Simulation summary

compound	space group	system	functional	remark	result
Y4O4TeSe	Cmmm, no. 65	-	PBEsol	doubtful	electron effective mass m* 2.69 m_e
WMo5	P2/m	(100) surface, 10.9 Å film	PBEsol	-	density of states within about 0.2 eV of the Fermi energy 0.618 states/eV per atom
AlGaZnO4	Cm, no. 8	-	HSE06@PBE	-	calculated energy gap 3.85 eV
β-Y2Si2O7	C2/m	-	LDA	-	calculated energy gap 4.78 eV
SnPtSSe3	Pm, no. 6	two-dimensional structure, 2L	LDA	doubtful	ionisation energy 5.43 eV
(001) diamond-cubic germanium surface	Fd-3m, no. 227	H-capped slab of thickness 7.1 Å	PBE0@PBE	-	conduction band minimum below the vacuum level 2.61 eV
Mn2V2O7	C2/m	Ru substituting for V, 1 in 6	PBEsol	-	a-axis lattice constant 6.218 Å; cell parameter along the b axis 8.661 Å; lattice constant c 5.029 Å; average distance from the dopant site to its 4 nearest neighbors 1.848 Å; per-atom volume change ΔV/V0 0.521 %
InGaTe2	-	Ge_Ga center in a sheet, 1/9 substitution	PBEsol	doubtful	total spin magnetic moment of the cell 0.500 Bohr magnetons; largest single-site spin moment (m_max) 0.053 Bohr magnetons
Ti2CN	P4/mmm, no. 123	Si_C center, 1/8 substitution	vdW-DF2	doubtful: it includes the strain energy of another functional's geometry	substitution energy E_sub 4.18 eV
Ti2CoNiSi2	Pmn21	Hf substituting for Ti (site 2 of 2), 12.5% Hf	PBE	-	a-axis lattice constant 3.687 Å; cell parameter along the b axis 6.188 Å; lattice constant c 7.001 Å; average distance from the dopant site to its 11 nearest neighbors 2.763 Å; per-atom volume change ΔV/V0 1.478 %
GdYSb2	R-3m, no. 166	-	r²SCAN+D3(BJ)	-	calculated energy gap 0.00 eV
zirconium titanate (ZrTiO4)	C2/m, no. 12	-	MACE-MPA-0+D3(BJ) (machine-learned potential)	-	mean atomic volume 13.6 Å³/atom
(110) ZrTiC2 surface	P4/mmm, no. 123	9.1 Å thick film	PBE	-	density of states within about 0.2 eV of the Fermi energy 0.172 states/eV per atom
MoReSe4	Cm	-	PBE+D3(BJ)	-	heat of formation -0.40 eV atom⁻¹
TiVO4	Pnc2, no. 30	-	r²SCAN	-	mean atomic volume 10.0 Å³/atom
(10-10) MnZnSe2 surface	P-3m1, no. 164	9.8 Å thick film	PBEsol	-	work function Φ 4.99 eV
Y3Ti3Al2C2	P4mm, no. 99	Ti_i (q = 0) center, periodic cell with 30 atoms	r²SCAN	-	density of states within about 0.4 eV of the Fermi energy 0.717 states/eV per atom
Ga5AlN4As2	P3m1, no. 156	V_As (q = 0) center (next to 3 Al and 1 Ga), 36-atom simulation cell, with respect to the elemental phases	LDA	doubtful: it includes the strain energy of another functional's geometry	formation enthalpy -0.21 eV
MgZnO2	P3m1	N substituting for O (next to 3 Mg and 1 Zn), 1 in 16	LDA	-	total spin magnetic moment of the cell 1 Bohr magnetons; largest single-site spin moment (m_max) 0.717 Bohr magnetons
YCo2Ge2	I4/mmm	Si substituting for Ge, 1 in 10	PBEsol	-	density of states within about 0.4 eV of the Fermi energy 0.670 states/eV per atom
(11-20) CuPt-ordered InGaP2 surface	R3m, no. 160	8.0 Å thick film	LDA	doubtful: it includes the strain energy of another functional's geometry	surface energy 0.80 J/m2
(010) Ag4SeTe surface	Pc, no. 7	8.7 Å thick film	r²SCAN	-	conduction band minimum below the vacuum level 4.19 eV
indium(III) antimonide (InSb)	P3m1, no. 156	In_Sb (q = 0) center, periodic cell with 36 atoms	B3LYP	doubtful	total spin magnetic moment of the cell 0.000 Bohr magnetons
rock salt titanium mononitride	Fm-3m, no. 225	S_N center, x_S = 25%	PBE	-	density of states within about 0.4 eV of the Fermi energy 0.585 states/eV per atom